Computed values

Formula	Space group	Method	Result
CsGdSe2	R-3m	r²SCAN+rVV10	largest atom-resolved magnetic moment 6.99 Bohr magnetons; μ_0M_s 0.00 T; FM stabilisation energy against the most favourable competing order -2 meV per magnetic atom
CaMoF$_6$	Fm$\bar{3}$m	PBE0	PBE0 band gap 3.05 eV